DFT results

Al4As2PSb (100) surface (I-42m), 14.4 Å thick layer
functional: SG4
computed band-gap energy: 0.20 eV